Computed values

trigonal Sr3Mn2FeO9 (P-3m1, #164), at 600 K; r2SCAN+U (remark: metallic, and in good metals electrons carry most of the heat; the lattice part leaves out scattering by electrons, so may be too high); phonon thermal conductivity 3.1 W/m·K; isotope-pure lattice thermal conductivity (LTC) 3.1 W/m·K; lattice thermal conductivity κL for 100 nm grains 2.8 W/m·K; lattice component of thermal diffusivity 0.91 mm²/s; constant-volume volumetric heat capacity ρc_v 3.43 MJ/(m³ K); heat-capacity-weighted relative anharmonic linewidth (% of phonon frequency) 6.0
monoclinic Pt2SnSe6 (C2/m, #12); r2SCAN+rVV10; mean phonon frequency ⟨ω⟩ for Pt atoms 148 cm⁻¹; mean phonon frequency ⟨ω⟩ for Sn atoms 137 cm⁻¹; mean phonon frequency ⟨ω⟩ for Se atoms 167 cm⁻¹